DFT results

Compound, Space group, System, Theory, Mean separation of the defect's beryllium atom from 3 neighbouring oxygen atoms [Å]
bixbyite In2O3, Ia-3, "Be on In's site, charge -1, C1 symmetry", PBEsol at r²SCAN's lattice, 1.633